At the r2SCAN level, Y3NiHfN5 (R3m) shows a formation energy per atom of -1.5 eV per atom. At the r2SCAN+rVV10 level, NiIn4C2 (C2/m) shows a formation energy per atom of 0.0 eV per atom. According to r2SCAN, Sn4C (I4_1/a) has a formation energy per atom of 0.5 eV per atom. According to r2SCAN+U, Cu2Ni2O5 (C2/m) has a formation energy per atom of -0.9 eV per atom. At the r2SCAN level, aluminum antimonate (P-42_1m) shows a formation energy per atom of -2.3 eV per atom. At the r2SCAN level, IrAlO3 (R3c) shows a formation energy per atom of -1.9 eV per atom. According to r2SCAN, Ba3ZrO5 (C2) has a formation energy per atom of -3.2 eV per atom. At the r2SCAN level, Sr5As2S2 (P2_1/c) shows a formation energy per atom of -1.8 eV per atom. According to r2SCAN+rVV10, BiGeTe3 (P-31m) has a formation energy per atom of -0.2 eV per atom. According to r2SCAN, CaFeGe (P4/nmm) has a formation energy per atom of -0.4 eV per atom. According to r2SCAN+rVV10, Cr2NiSe4 (C2/m) has a formation energy per atom of -0.7 eV per atom. According to r2SCAN, Ba2Ag4O3 (C2/m) has a formation energy per atom of -1.2 eV per atom. According to PBEsol, BaB5O4 (Pmn2_1) has a formation energy per atom of -1.9 eV per atom. According to r2SCAN+D4, CdLi2Ge (Fm-3m) has a formation energy per atom of -0.3 eV per atom. According to r2SCAN, HfGe3 (Imma) has a formation energy per atom of -0.3 eV per atom. At the r2SCAN+rVV10 level, Ni2NbAs3 (P-6m2) shows a formation energy per atom of -0.5 eV per atom. According to r2SCAN+rVV10, Ag4Se (P-6) has a formation energy per atom of 0.1 eV per atom. At the r2SCAN+rVV10 level, MoV2O8 (P2_1/m) shows a formation energy per atom of -2.3 eV per atom. At the r2SCAN+rVV10 level, Mo2ZrO7 (P-1) shows a formation energy per atom of -2.6 eV per atom. At the r2SCAN level, Nb3V2Ge (C2) shows a formation energy per atom of -0.3 eV per atom. According to r2SCAN, LaPrAl2O6 (R32) has a formation energy per atom of -3.6 eV per atom. According to r2SCAN+rVV10, Zr2CN4 (Immm) (spin-unpolarized) has a formation energy per atom of -1.3 eV per atom. At the r2SCAN level, ordered Ta0.25Nb0.75N (P6_3/mmc) shows a formation energy per atom of -1.3 eV per atom. At the r2SCAN level, Tc4Ti4Sr7BaO24 (P4/mmm) shows a formation energy per atom of -2.9 eV per atom.